amorphous InGaZnO4 (a-InGaZnO4), O atom (neighbours Ga at 1.90 Å (which has 5 O), Zn at 2.01 Å (5 O), In at 2.12 Å (6 O), Zn at 2.44 Å (4 O), In at 2.64 Å (6 O); 2.62 Å from the defect) at interstitial H (charge -1; as H on metal; nearest metals Zn at 1.6 Å, In at 2.1 Å, Zn at 2.8 Å, In at 3.0 Å and Ga at 3.3 Å)
functional: LAK on r2SCAN geometries
remark: such values missed their lab check; a learned potential made the glass; usually not the lowest form at this charge; the sign means little, as η is near 1
¹⁷O quadrupole coupling constant (C_Q): -2.66 MHz
quadrupole asymmetry parameter η: 0.95